Computed values

1. clean (110) surface of GaAs, reaction Sb(CH3)3(g) → Sb(CH3)2* + CH3* (dissociative adsorption; Sb(CH3)2 goes to the As atom and CH3 to the Ga atom) at two top atoms that face each other across a trough (bare Ga and bare As), A = 1.35 nm² per surface cell: ωB97M-V//r²SCAN+rVV10 (remark: not checked against measurements) adsorption energy before reaction (negative if bound) -1.18 eV, reaction energy (from the separated reactants to the product) -0.74 eV
2. 3C-SiC(001)-2×1, otherwise covered with H, reaction H(g) + SiH2Cl* → SiH2* + HCl(g) (abstraction by a radical) at a surface Si atom, co-adsorbed H on an adjacent Si, slab supercell with 1.52 nm² surface area per side: HSE06-D3(BJ)//r²SCAN+rVV10 (remark: not checked against measurements) adsorption energy before reaction (negative if bound) -0.04 eV, reaction energy (from the separated reactants to the separated products) 0.11 eV, reaction energy (from the separated reactants to the adsorbed products, before desorption) -0.06 eV, desorption energy of the gaseous product 0.17 eV
3. α-cristobalite SiO2(101) with a single-silanol density of 4.9 nm⁻², reaction La-O-H* + ZrCl4 → La-O-ZrCl3* + HCl (next cycle's ligand exchange; following O-H* + LaCp3 → O-La(C5H5)2* + CpH and then O-La(C5H5)2* + H2O → O-La(C5H5)(OH)* + CpH and then O-La(C5H5)(OH)* + H2O → O-La(OH)2* + CpH; the grafted La is bonded to two O and two OH of the surface), in-plane supercell area of 1.63 nm²: rev-vdW-DF2//r²SCAN+rVV10 (remark: not checked against measurements; the starting surface has a lower form) adsorption energy before reaction (negative if bound) -2.00 eV, reaction energy (from the separated reactants to the separated products) -0.73 eV, reaction energy (from the separated reactants to the separated products, at the best site found) -0.94 eV, reaction energy (from the separated reactants to the adsorbed products, before desorption) -1.02 eV, desorption energy of the gaseous product 0.29 eV
4. Si(110):H (1 H per top Si), etch step Br2(g) → Br (held as an anion, near the surface but with no covalent bond to it) + Br (on the site's own Si and its neighbour Si), with the surface's Si-Si (the named bond) parted (the first reaction of Br2 near the Si-Si chain bond of (*Si)(*SiH)SiBr2; once the site has reacted with 1 HBr), simulation cell of 1.25 nm²: RPBE//r²SCAN+rVV10 (remark: not checked against measurements) adsorption energy before reaction (negative if bound) 0.05 eV, reaction energy (from the separated reactants to the product) 0.80 eV
5. otherwise clean InP(001)-2×4 with mixed dimers, reaction AsH2C(CH3)3(g) + Cl* → AsHC(CH3)3* + HCl(g) (exchange with a surface group; the molecule's H atom bonds to the surface group's Cl atom, and the rest of the molecule stays on the surface) at a surface In atom, a neighbouring P bears H, 2.77 nm² cell: rev-vdW-DF2//r²SCAN+rVV10 (remark: not checked against measurements) adsorption energy before reaction (negative if bound) -0.79 eV, reaction energy (from the separated reactants to the separated products) 0.89 eV, reaction energy (from the separated reactants to the adsorbed products, before desorption) 0.71 eV, desorption energy of the gaseous product 0.18 eV
6. a-Si3N4 surface at coverages of 4.3 nm⁻² for NH2 and 4.3 nm⁻² for NH, etch step (*N)2Si(OH)2 + H2O(g) → (*N)Si(OH)3 + *NH (H2O breaking the Si-N back bond; once the site has reacted with 1 H2O), reacting Si: initial d(Si-O) = 1.65, 1.66 Å, d(Si-N) = 1.74, 1.74 Å, 1.74 Å bond broken, 1.16 nm² supercell: r²SCAN+rVV10 (remark: not checked against measurements; one patch of a glass that a learned potential made; one site of one small amorphous model; the surface is metastable, as it has a lower form) adsorption energy before reaction (negative if bound) -0.77 eV, reaction energy (from the separated reactants to the product, at the best site found) -1.45 eV
7. Ge(111):H (1 H per top Ge), etch step (*Ge)GeBr3 + H2O(g) → *GeH + GeBr3(OH)(g) (H2O breaking the last Ge-Ge back bond), simulation cell of 1.25 nm²: RPBE//r²SCAN+rVV10 (remark: not checked against measurements) adsorption energy before reaction (negative if bound) 0.03 eV, reaction energy (from the separated reactants to the separated products) 0.19 eV, reaction energy (from the separated reactants to the adsorbed products, before desorption) 0.37 eV, desorption energy of the gaseous product -0.18 eV
8. bare TiN film surface, (100) orientation, reaction H2S → SH* + H* (dissociative adsorption), A = 1.16 nm² per surface cell: r²SCAN+rVV10 (remark: not checked against measurements; its electronic state is in doubt) adsorption energy before reaction (negative if bound) -0.57 eV, reaction energy (from the separated reactants to the product) -0.82 eV